Computed values

cubic boron arsenide (BAs) (space group F4̄3m), constant hydrostatic P = 8 GPa, tension ∥ [100], other σij relaxed, σ and ε referenced to the state under P alone | DFT (r2SCAN) | ε_trans along [010] at ε_axial = +15%: -2.0 % | ε_trans along [010] at ε_axial = +17.5%: -2.1 % | ε_trans along [010] at ε_axial = +20%: -2.2 % | ε_trans along [010] at ε_axial = +22.5%: -2.3 % | ε_trans along [010] at ε_axial = +25%: -2.3 % | ε_trans along [010] at ε_axial = +27.5%: -2.4 %
Zn substituting for one Ru atom at a depth of 0.3 Å in Ru(101̄1) | RPBE on rescaled rev-vdW-DF2 geometries (remark: the same calculation in rev-vdW-DF2 missed its lab check on pure metals) | substitution energy of Zn for Ru relative to bulk Zn and bulk Ru: -0.65 eV | solute segregation energy (zero at the corresponding site 4.4 Å deep, negative where this site is more stable): -1.12 eV
Ag at the Σ9 (221)[1-10] symmetric tilt grain boundary in fcc Rh, 1.15 solute atoms per nm² | DFT (PBEsol) (remark: the same calculation in r2SCAN missed its lab check) | lowest segregation energy E_seg,min with respect to the most stable solute site in bulk Rh (negative if bound): -0.33 eV
hexagonal titanium diboride (TiB₂) (space group P6/mmm), Fe diffusion via vacancies, substitutional on the Ti site, paired with V_Ti | DFT (r2SCAN) (remark: this method missed its lab check; may not be converged with the cell's size) | activation energy of diffusion at a fixed vacancy concentration: 5.22 eV
vacant O site in amorphous In–Mg oxide (In:Mg = 5:1), average over sites | DD-PBE0 (remark: a learned potential made the glass; not checked against measurements) | minimum one-hop energy barrier for vacancy migration, charge +2: 0.61 eV
substitutional H on an O site in amorphous indium tin oxide (In/Sn = 9/1), EF = EC, with ½O₂ and ½H₂ as reference states | HISS (remark: a learned potential made the glass; not checked against measurements; some of its traps are shallow in r2SCAN, and may ionise in a larger cell; at some sites another trap is over 1 eV lower) | standard deviation of the site-dependent formation energy for the charge state q = -1: 1.15 eV
tetragonal ordered Ga₀.₅Al₀.₅Sb (space group P4̄m2), Co interstitial defect, ordered alloy, chemical potentials referenced to the elemental phases | r²SCAN+rVV10 with HSE06 band edges (remark: a lower state may be missing; not checked against measurements) | formation energy with the Fermi level at midgap: 1.64 eV | energetically most favorable charge state, Fermi level halfway between VBM and CBM: 1 e
amorphous In-Ga-Zn oxide (In:Ga:Zn = 5:1:6), interstitial H (charge 0; as H on metal; nearest metals Zn at 1.8 Å, Zn at 1.8 Å, In at 2.1 Å, Zn at 2.9 Å and In at 3.5 Å) | hybrid DFT (HSE06) (remark: not checked against measurements; a learned potential made the glass; the structure isn't a minimum in HSE06) | −U/2 with U = E(q+1) + E(q−1) − 2E(q), positive if this form is never stable, counting only the hydride at -1: 2.21 eV
HF₂⁻-induced cleavage of the Si-C bond of SiF₃-C₂H₅ in water (cluster model of an as-deposited or plasma-treated low-k film), 3 added explicit waters, c(etchant) = 1 mol/L, along the associative path | r²SCAN-D4/SMD//B3LYP-D4 (remark: this method missed its lab check) | reactant-complex free energy at 25 °C, referenced to the free reactants: 23.2 kJ/mol | G_rel of the 1st TS (forming Si–F bond, 25 °C, zero at separated reactants): 31.1 kJ/mol | G(first intermediate, adduct) − G(separated reactants) at 25 °C: 2.8 kJ/mol | free energy of the second transition state (Si–F bond formation and hydrogen transfer) with respect to the isolated reactants at 25 °C: 30.8 kJ/mol | Gibbs free energy of the second intermediate (adduct) relative to the separated reactants at 25 °C: 29.6 kJ/mol | free-energy level of the third transition state relative to the separated reactants, Si-C bond scission with H transfer, 25 °C: 95.5 kJ/mol
bare rutile SnO2(110), ordered monolayer of the carboxylic acid C9H18O2 (R-COOH → RCOO* + H*, R = octyl, H* on a surface anion), 4.66 molecules per nm², 2 per cell | rev-vdW-DF2 (remark: not checked against measurements; sensitive to the slab's thickness; not every molecule is bonded to the surface; protons moved, so the layer isn't quite the equation's product) | per-molecule reaction energy ΔEr (from the uncoated surface and gaseous reactant, ΔEr < 0 favorable): -2.39 eV | SAM formation energy per area vs the unfunctionalized surface and gas-phase precursor (favorable when negative): -11.1 eV/nm²
the reaction SiH2N(CH3)2* → N(CH3)2* + SiH2* on Si/Ti-terminated Ti5Si3(0001) | harmonic transition-state theory on r²SCAN+rVV10//rev-vdW-DF2 (remark: the same calculation in rev-vdW-DF2 missed its lab check on barriers; run without spin, with rev-vdW-DF2's change with spin added; the program warned about an electronic state) | log10 kf(200 °C) in s⁻¹: -0.7 | log10 kf(300 °C) in s⁻¹: 1.8 | log10 kf(400 °C) in s⁻¹: 3.5 | log10(k_rev/s⁻¹) at 300 °C, per site at unit coverages: 2.3
antipolar orthorhombic (Pbca) Hf0.5Zr0.5O2 with Ga on 6.25% of the cation sites and P on 6.25% of the cation sites, stress-free, one quasi-random Hf14Zr14Ga2P2O64 cell | r²SCAN+rVV10 (remark: not checked against measurements) | short lattice constant of the pseudocubic cell: 5.026 Å | intermediate pseudocubic lattice parameter: 5.079 Å | pseudocubic long-axis length: 5.179 Å
protonolysis reaction W(CH₃)₆(g) + HI(g) → W(CH₃)₅I(g) + CH₄(g) | PBE0-D3(BJ)//ωB97X-D3(BJ) (remark: the same calculation in ωB97M-V missed its lab check on activation energies) | ΔH‡(298 K) relative to separated reactants on the singlet surface: 30.5 kJ/mol
O₂(ads) on the mixed Si–Ti termination of C54-TiSi₂(131) (unit cell edges a < b < c) | r²SCAN+rVV10//rev-vdW-DF2 (remark: the same calculation in rev-vdW-DF2 missed its lab check on binding energies; some starts fell apart, so it may be short-lived) | adsorption free energy in the harmonic approximation at 200 °C and 10 Pa: -1.90 eV | adsorption free energy in the harmonic approximation at 300 °C and 10 Pa: -1.65 eV | adsorption free energy in the harmonic approximation at 400 °C and 10 Pa: -1.41 eV
regular Sn-Al bond with added 2 H near the interface of amorphous Al2O3 on SnO(001), d_int = 0.7 Å (in SnO, from interface #1) | r²SCAN+rVV10 (remark: one site in one model; shallow levels aren't counted; the passivant doesn't stay bonded at the defect; the defect moves or rebonds away from this site) | thermodynamically stable charge state for all Fermi levels in the SnO gap: 2 e
Cu(100) (clean surface), ordered monolayer of the sulfonic acid C4H10O3S (R-SO3H → RSO3* + ½ H2, R = butyl), 4.51 molecules/nm², 2 per cell | BEEF-vdW on rev-vdW-DF2 geometries (remark: not checked against measurements) | per-molecule reaction energy ΔEr (from the uncoated surface and gaseous reactant, ΔEr < 0 favorable): -1.23 eV | work function Φ of the uncoated substrate: 4.73 eV
gas-phase ion-pair formation e⁻ + Hf(NMe2)3(NSi2H6) → Hf(NMe2)3⁺ + NSi2H6⁻ + e⁻ | r²SCAN-D4//ωB97X-D3(BJ) (remark: not checked against measurements) | 0 K thermochemical limit for the reaction: 7.27 eV
Ge4SeS3 (space group P-1), Si on S's site, an ordered alloy, on the 2i site with 3 Ge neighbours at a mean 2.44 Å | DD-RSH-CAM (remark: may be too deep; a charge may not be stable) | charge-state transition level (4+/2+) referenced to the VBM: 0.14 eV | charge-state transition level (4+/2+) under the CBM: 1.43 eV
a-In-Ga-O (cation ratio In:Ga = 1:1), O atom (bonded to 3 In; 3.03 Å from the defect) at an O vacancy holding two H (charge 0; as two H on metals; the missing O was bonded to 2 In and 2 Ga; nearest metals Ga at 2.2 Å, Ga at 2.2 Å, In at 2.3 Å, In at 2.8 Å and In at 3.4 Å) | DFT (r2SCAN) (remark: such values missed their lab check; a learned potential made the glass) | nuclear quadrupole coupling constant C_Q of ¹⁷O: 4.84 MHz | electric field gradient asymmetry parameter: 0.35
bare wurtzite ZnO(10-10), surface Zn atom (bonded to 3 O, and to Si of the adsorbate; 0.3 Å above the adsorbate-free surface's top heavy atom) beside the adsorbed product of the step Si2Cl6 → SiCl3* + SiCl3* (SiCl3 = trichlorosilyl), coverage 0.75 per nm² | HSE06 ΔSCF on r²SCAN+rVV10 geometries (remark: its lab check passed, but had no case like this; its calibration, in a metal, may not carry over; the product may have lower forms) | BE(Zn 2p3/2) relative to E_vac of the surface prior to adsorption (single-line experimental calibration): 1026.95 eV
N on Si's site near the interface of nitrided SiO2 on Si(001), in the silicon, 4.2 Å away from interface 1 | hybrid DFT (HSE06) (remark: one site in one model; shallow levels aren't counted) | charge state of lowest formation energy with EF at the silicon valence band edge: 1 e | stable charge state at the Si CBM: -1 e
O vacancy with added N near the amorphous HfO₂/amorphous Al₂O₃ interface, 0.1 Å from interface 1 on the amorphous Al₂O₃ side | DFT (r2SCAN) (remark: one site in one model; includes a wider rearrangement of the stack; the same calculation in HSE06 missed its lab check) | thermodynamic transition level ε(+2/+1) relative to the valence band maximum of amorphous HfO₂: 1.42 eV | thermodynamic transition level ε(+1/-1) relative to the valence band maximum of amorphous HfO₂: 1.57 eV
alpha-gallium nitride, Ga-site B neighboring Ga-site In, charge +1, spin 1/2, about C1 symmetry, nucleus: Ga with 4 N at 1.91 to 1.93 Å, 1.93 Å from the atom with the most spin | PBEsol on HSE06 geometries | ⁶⁹Ga quadrupole coupling constant: 9.93 MHz | integrated spin magnetization in the atom's Voronoi volume: -0.001 electrons
cubic gallium phosphide (GaP) (space group F4̄3m), primary knock-on phosphorus atom, PKA coordinated by 4 Ga, 144-atom supercell, 0 K, recoil about 3° off [110] and 33° from the direction to a bonded neighbor, impact parameter 0.2 Å with the P atom 3.9 Å ahead, single trajectory, PKA energy 15.7 eV | r²SCAN molecular dynamics | ΔE_pot at 40.01 fs (relative to the pristine crystal): 9.69 eV | ΔE_pot at 57.92 fs (relative to the pristine crystal): 11.35 eV | ΔE_pot at 86.61 fs (relative to the pristine crystal): 11.48 eV | ΔE_pot at 133.57 fs (relative to the pristine crystal): 12.54 eV | ΔE_pot at 192.74 fs (relative to the pristine crystal): 10.50 eV | ΔE_pot at 291.88 fs (relative to the pristine crystal): 10.67 eV